Calculated properties

the gas-phase dissociation WO2F2⁺ → WO2F⁺ + F; ωB97M-V//ωB97X-D3(BJ) (remark: not checked against measurements); dissociation energy D_0: 3.99 eV
amorphous HfO₂ with a surface F density of 6.7 nm⁻², reaction MoF6 → MoF5* + F* (with one of the surface's O pulled off it and onto the Mo in the product's settled form), supercell area 1.19 nm², p_gas = 10 Pa; transition-state theory on rev-vdW-DF2//r²SCAN+rVV10 (remark: this method missed its lab check on sticking probabilities; includes a rearrangement of the surface; one patch of a glass that a learned potential made; the slab has a lower form); activation energy for reaction out of the adsorbed state from the Arrhenius equation at 250 °C: 0.05 eV; log10 of the forward rate constant from the adsorbed state (s⁻¹) at 250 °C: 12.7; log₁₀ of the forward reaction rate per surface site (s⁻¹) at 250 °C, back reaction ignored: 4.2